DFT results

Ba3PTe (space group P21/m)
functional: r2SCAN+rVV10
logarithmic volume derivative of the magnetic moment: 0.17
bulk modulus (K): 27.6 GPa

La5Si3N (space group I4/mcm)
functional: r2SCAN
La 5d PDOS per atom integrated over occupied states: 1.9
band center ε_5d − EF of occupied La states: -2.11 eV
La 4f PDOS per atom integrated over occupied states: 0.2
band center ε_4f − EF of occupied La states: -1.85 eV
Si 3p PDOS per atom integrated over occupied states: 3.0
band center ε_3p − EF of occupied Si states: -1.84 eV

Cs2HgBr4 (space group P21/c)
functional: r2SCAN+rVV10
me* at 13° from the (100) plane normal: 0.61 m₀
electron effective mass along b: 0.62 m₀
me* (13° from [001]): 0.72 m₀

KAgZnS2 (space group Cmme)
functional: r2SCAN+rVV10 shifted to the HSE06 gap
long-wavelength refractive index: 2.21
electronic part of the relative permittivity (εel): 4.87
optical constant n at 589 nm: 2.32
Δn(λ → ∞): 0.107
optical anisotropy Δn (589 nm): 0.147
threshold energy for direct absorption of 1 per micrometer: 3.22 eV

Sc2PtAg (space group P4/mmm)
functional: r2SCAN
spectral extent of optical hyperbolicity: 0.00 eV
average interband dielectric loss factor ε″ over the 800–2500 nm band: 18

C20H12N4NiS8 (space group P-1)
functional: HSE06
computed band gap: 0.55 eV

V4OF11 (space group P1)
functional: r2SCAN+U
electron effective mass m*: 34.00 m₀

Ag5Co3F12 (space group P-62m)
functional: HSE06
magnitude of the largest Co magnetic moment within atomic spheres: 2.85 μ_B

Li5Ni5Co2O12 (space group C2)
functional: r2SCAN+U
energy above the hull (EAH): 42 meV per atom
density ρ: 5.27 g/cm3

Y6Zn5Al (space group Cmmm)
functional: r2SCAN
CIELAB lightness L*: 77
CIELAB a* (+ red, − green): 0.00
b*: -1
C*ab: 1

Ca2GeI6 (space group P-31m)
functional: r2SCAN+rVV10
⟨V_Bader⟩(Ca): 14.4 Å3
⟨V_Bader⟩(Ge): 19.5 Å3
⟨V_Bader⟩(I): 49.7 Å3

Mg2RhPd9 (space group P4/mmm)
functional: r2SCAN
⟨V_Bader⟩(Mg): 5.3 Å3
⟨V_Bader⟩(Rh): 14.8 Å3
⟨V_Bader⟩(Pd): 17.2 Å3

C6H4N2S2 (space group P212121)
functional: r2SCAN+rVV10
⟨V_Bader⟩(C): 10.5 Å3
⟨V_Bader⟩(H): 5.7 Å3
⟨V_Bader⟩(N): 16.0 Å3
⟨V_Bader⟩(S): 24.2 Å3

Ba2CuAu3 (space group Fmmm)
functional: r2SCAN
formation energy per atom: -0.66 eV/atom

U6Mn (space group I4/mcm)
functional: r2SCAN
zz component of the Mn electric-field-gradient tensor in its principal axis system: -6.16 ×10²¹ V/m²
EFG asymmetry (Mn): 0.00
magnitude of CQ(Mn): 49.2 MHz
max. NQR freq. (Mn): 14.7 MHz

Sr2Rh3ZnGa4 (space group P-4m2)
functional: r2SCAN
modulus of rigidity (G): 25.1 GPa
tensile modulus: 69.1 GPa
Poisson ratio: 0.38
density ρ: 7.14 g/cm3
bulk modulus (K): 92.2 GPa
universal anisotropic index: 1.1

YbRh6As4 (space group P-6m2)
functional: r2SCAN
minimum Rh–As interatomic distance: 2.42 Å
minimum Yb–As interatomic distance: 3.01 Å

KTl2AgF8 (space group Pmmm)
functional: r2SCAN
formation energy per atom: -2.05 eV/atom

Hf3Rh4Zn (space group P4/mmm)
functional: r2SCAN
reflectivity for light of wavelength 450 nm: 39 %
reflectivity for light of wavelength 550 nm: 37 %
reflectivity for light of wavelength 633 nm: 38 %
reflectivity for light of wavelength 650 nm: 40 %

Sr2CuO2Br2 (space group I4/mmm)
functional: r2SCAN+U+rVV10
magnetization M: 0.00 μ_B/atom

Ag6SeSCl2 (space group P1)
functional: r2SCAN
Cl 3p PDOS per atom integrated over occupied states: 5.6
Cl 3p-band center vs. VBM (occupied states): -3.27 eV

Zr2TiPd (space group P4/mmm)
functional: r2SCAN
Fermi-level density of states: 0.82 per eV per atom

Y6AlBi2 (space group P-62m)
functional: r2SCAN+rVV10
unscreened plasma frequency: 1.55 eV
root mean square (RMS) electron velocity on the Fermi surface: 1.85 ×10⁵ m/s
product of resistivity and mean free path: 46.5 ×10⁻¹⁶ Ω m²
minimum plasma energy ħω_p: 1.19 eV
max. plasma freq.: 2.09 eV
best-axis ρλ: 29.9 ×10⁻¹⁶ Ω m²

PtN2S2 (space group C2/m)
functional: r2SCAN+rVV10
electron effective mass along a: 0.46 m₀
electron effective mass along b: 0.59 m₀
electron effective mass perpendicular to the ab plane: 8.2 m₀